HSE06 hybrid DFT gives near-interfacial oxygen vacancy in the SiO₂/Si(110) system (5.0 Å into the amorphous SiO2 from interface 1, total charge 0, reaction: Si-Si + H2 → Si-H + H-Si) (remark: one path at one site in one model; not checked against measurements) a forward reaction barrier of 2.05 eV, a barrier height for the reverse reaction of 2.62 eV and a total-energy change from initial to final state of -0.58 eV.
HSE06 hybrid DFT gives the oxygen vacancy near the interface between Al₂O₃ and In-terminated InP(001) (5.8 Å into the amorphous Al2O3 from interface 1, the upper cation-terminated (001) face of InP against Al2O3, total charge +1, reaction: H in the O vacancy → the vacancy + H on a nearby anion) (remark: one path at one site in one model; not checked against measurements) a forward reaction barrier of 2.28 eV.
HISS gives a Ga dangling bond (backed by three As) near the interface of Al2O3 on In0.5Ga0.5As(110) (1.2 Å into the In0.5Ga0.5As from interface 1, the upper (110) face of In0.5Ga0.5As against Al2O3, total charge +1, reaction: Ga-H + H in a bond of the channel → bare Ga + H2) (remark: one path at one site in one model; the bonds that change differ from those named; the reactants have a lower arrangement; not checked against measurements) a forward reaction barrier of 0.89 eV and a total-energy change from initial to final state of -0.48 eV.
HSE06 hybrid DFT gives a regular Si-O bond near the interface of SiO₂ on the polar faces of 4H-SiC (model 3) (0.2 Å into the amorphous SiO2 from interface 1, the Si face, (0001), of 4H-SiC against SiO2, total charge 0, reaction: Si-O + HF → Si-F + H-O) (remark: one path at one site in one model; not checked against measurements) a forward reaction barrier of 0.79 eV, a barrier height for the reverse reaction of 1.61 eV and a total-energy change from initial to final state of -0.82 eV.
r2SCAN meta-GGA gives unsaturated Si bond on an Si atom bonded to one Ge, one O and one Si near the interface of HfO₂/SiO₂ on Si₀.₅Ge₀.₅(001) with the in-plane lattice constant of Si (0.7 Å into the Si0.5Ge0.5 from interface 1, the upper (001) face of Si0.5Ge0.5 against SiO2, total charge 0, reaction: Si-H → bare Si + H in a nearby bond) (remark: one path at one site in one model; the same calculation in HSE06 missed its lab check) a forward reaction barrier of 3.08 eV, a barrier height for the reverse reaction of 0.84 eV and a total-energy change from initial to final state of 2.24 eV.
RPBE gives near-interface Ge dangling bond (back bonds: 2 Ge, 1 O) in GeO₂ on Ge(001) (0.9 Å into the Ge from interface 1, total charge 0, reaction: among the atoms of Ge-H + HCl, a step that breaks Ge-H and O-H and forms Ge-Cl and H-H) (remark: one path at one site in one model; a more direct path may be much lower; not checked against measurements) a forward reaction barrier of 1.11 eV.
HSE06 hybrid DFT gives a Ge3≡Ge• dangling bond near the HfO₂/Ge(001) interface (0.6 Å into the Ge from interface 1, the upper (001) face of Ge against HfO2, total charge 0, reaction: Ge-H → bare Ge + H in a nearby bond) (remark: one path at one site in one model; a route with other bond changes is lower; the bonds that change differ from those named; not checked against measurements) a forward reaction barrier of 1.95 eV and a barrier height for the reverse reaction of 0.75 eV.
HISS gives a regular Si-O bond near the interface of monoclinic HfO2(001) on amorphous SiO2 (0.6 Å into the amorphous SiO2 from interface 2, total charge 0, reaction: Si-O + H2 → Si-H + H-O) (remark: one path at one site in one model; the bonds that change differ from those named; not checked against measurements) a forward reaction barrier of 3.15 eV, a barrier height for the reverse reaction of 1.03 eV and a total-energy change from initial to final state of 2.12 eV.
HISS predicts that an interfacial As dangling bond (two Ga and one As back-bond) in Al₂O₃ on As-terminated GaAs(001) (1.6 Å into the GaAs from interface 2, the lower As-terminated (001) face of GaAs against Al2O3, total charge 0, reaction: As-H → H in one of that atom's back bonds) (remark: one path at one site in one model; the bonds that change differ from those named; the reactants have a lower arrangement; not checked against measurements) has a forward reaction barrier of 0.77 eV and a total-energy change from initial to final state of -0.62 eV.
HSE06 hybrid DFT gives a Si dangling bond (backed by two Ge and one O) near the interface of HfO2/SiO2 on Si0.75Ge0.25(001) strained to Si (0.4 Å into the Si0.75Ge0.25 from interface 4, the lower (001) face of Si0.75Ge0.25 against SiO2, total charge 0, reaction: Si-H + H2S → Si-SH + H2) (remark: one path at one site in one model; more than one step, with one saddle converged; not checked against measurements) a forward reaction barrier of 1.62 eV.
HSE06 hybrid DFT predicts that •C(C)_3 defect near the interface of SiO₂ on diamond(111) (0.7 Å into the diamond from interface 1, total charge 0, reaction: C• + H2O → C-OH + H) (remark: one path at one site in one model; not checked against measurements) has a forward reaction barrier of 3.30 eV, a barrier height for the reverse reaction of 0.83 eV and a total-energy change from initial to final state of 2.47 eV.
RPBE predicts that a Si3≡Si• dangling bond near the HfSiO₄/Si(001) interface (0.5 Å into the Si from interface 2, the lower (001) face of Si against HfSiO4, total charge 0, reaction: Si• + HCl → Si-Cl + H) (remark: one path at one site in one model; a route with other bond changes is lower; the released atom ends up bonded, not free; not checked against measurements) has a forward reaction barrier of 0.42 eV and a barrier height for the reverse reaction of 1.58 eV.
HISS gives a carbon dangling bond back-bonded to three silicon atoms near the interface of Al₂O₃ with the (0001) face of 4H-SiC (0.9 Å into the 4H-SiC from interface 2, the C face, (000-1), of 4H-SiC against Al2O3, total charge 0, reaction: C-H → bare C + H in a nearby bond) (remark: one path at one site in one model; may include a change elsewhere in the stack; the same calculation in HSE06 missed its lab check) a forward reaction barrier of 3.39 eV, a barrier height for the reverse reaction of 0.92 eV and a total-energy change from initial to final state of 2.47 eV.
HSE06 hybrid DFT predicts that a near-interface V_N in a pseudomorphic Al₀.₂₅Ga₀.₇₅N/GaN(0001) heterostructure (3.5 Å into the Al0.25Ga0.75N from interface 1, the Ga face, (0001), of GaN against Al0.25Ga0.75N, total charge +1, reaction: the N vacancy + H2 → 2 H on its cations) (remark: one path at one site in one model; the H2 is bound to the site; not checked against measurements) has a forward reaction barrier of 0.18 eV, a barrier height for the reverse reaction of 1.83 eV and a total-energy change from initial to final state of -1.65 eV.
r2SCAN+rVV10 gives a gallium dangling bond back-bonded to three nitrogen atoms near the interface of SiO₂ on polar GaN faces (0.7 Å into the GaN from interface 1, the Ga face, (0001), of GaN against SiO2, total charge 0, reaction: Ga-Cl + H2O → Ga-OH + HCl) (remark: one path at one site in one model; not checked against measurements) a forward reaction barrier of 2.03 eV, a barrier height for the reverse reaction of 0.40 eV and a total-energy change from initial to final state of 1.62 eV.
RPBE gives V_O defect in the interface region of a-Al₂O₃ on a-SiO₂ (6.1 Å into the amorphous SiO2 from interface 1, total charge 0, reaction: among the atoms of Si-Si + HF, a step that breaks F-H and forms Si-H and Si-F) (remark: one path at one site in one model; a more direct path may be much lower; may include a change elsewhere in the stack; the reactants have a lower arrangement; not checked against measurements) a forward reaction barrier of 0.02 eV.
HISS predicts that an N vacancy near the interface of Al2O3 on Al0.25Ga0.75N(0001) (0.9 Å into the Al0.25Ga0.75N from interface 2, the N face, (000-1), of Al0.25Ga0.75N against Al2O3, total charge +2, reaction: H in the N vacancy → the vacancy + H on a nearby anion) (remark: one path at one site in one model; not checked against measurements) has a forward reaction barrier of 2.13 eV.
r2SCAN meta-GGA predicts that a Si3≡Si• dangling bond near the HfO₂/Si(001) interface (0.7 Å into the Si from interface 2, the lower (001) face of Si against HfO2, total charge 0, reaction: Si• + H2S → Si-SH + H) (remark: one path at one site in one model; a route with other bond changes is lower; the released atom ends up bonded, not free; the reactants have a lower arrangement; not checked against measurements) has a forward reaction barrier of 0.19 eV.
r2SCAN+rVV10 gives a Si₂Ge-back-bonded Ge dangling bond near the interface of SiO₂ with strain-free Si₀.₅Ge₀.₅(001) (1.4 Å into the Si0.5Ge0.5 from interface 1, total charge 0, reaction: Ge-F + H2O → Ge-OH + HF) (remark: one path at one site in one model; not checked against measurements) a forward reaction barrier of 0.99 eV, a barrier height for the reverse reaction of 0.79 eV and a total-energy change from initial to final state of 0.20 eV.
r2SCAN meta-GGA gives near-interface Ge dangling bond (back bonds: 2 Ge, 1 O) in Al₂O₃ on Ge(001) (0.3 Å into the Ge from interface 2, the lower (001) face of Ge against Al2O3, total charge 0, reaction: Ge-H → bare Ge + H on a nearby anion) (remark: one path at one site in one model; not checked against measurements) a forward reaction barrier of 0.46 eV.
HSE06 hybrid DFT gives V_O defect in the interface region of a-Hf₀.₅Zr₀.₅O₂ on a-SiO₂ (1.2 Å into the amorphous Hf0.5Zr0.5O2 from interface 1, total charge +2, reaction: H in the O vacancy + H on a nearby anion → the vacancy + H2) (remark: one path at one site in one model; may include a change elsewhere in the stack; not checked against measurements) a forward reaction barrier of 1.25 eV, a barrier height for the reverse reaction of 1.15 eV and a total-energy change from initial to final state of 0.10 eV.
r2SCAN meta-GGA gives an interface-adjacent O vacancy for o-Hf₀.₅Zr₀.₅O₂(100) on a-Al₂O₃ (0.8 Å into the orthorhombic Hf0.5Zr0.5O2 from interface 1, total charge +1, reaction: H in the O vacancy → the vacancy + H on a nearby anion) (remark: one path at one site in one model; a higher saddle may be missing; not checked against measurements) a forward reaction barrier of 3.90 eV.
r2SCAN meta-GGA gives an N vacancy close to the Si₃N₄/Al₀.₂₅Ga₀.₇₅N interface for the two polar orientations of Al₀.₂₅Ga₀.₇₅N (1.8 Å into the amorphous Si3N4 from interface 2, the N face, (000-1), of Al0.25Ga0.75N against Si3N4, total charge +2, reaction: H in the N vacancy → the vacancy + H on a nearby anion) (remark: one path at one site in one model; not checked against measurements) a forward reaction barrier of 3.06 eV, a barrier height for the reverse reaction of 1.21 eV and a total-energy change from initial to final state of 1.86 eV.
HSE06 hybrid DFT predicts that an O vacancy near the interface of amorphous Al2O3 on ZnO(11-20) (5.5 Å into the ZnO from interface 1, total charge 0, reaction: the O vacancy + H2 → 2 H on its cations) (remark: one path at one site in one model; not checked against measurements) has a forward reaction barrier of 0.51 eV, a barrier height for the reverse reaction of 1.62 eV and a total-energy change from initial to final state of -1.11 eV.